Calculated properties

1. In8AlGaAs10 (Pm): PBE0 (remark: doubtful: it includes the strain energy of another functional's geometry) ΔE_mix vs. R3m In4GaAs5 and R3m In4AlAs5 0.375 meV/atom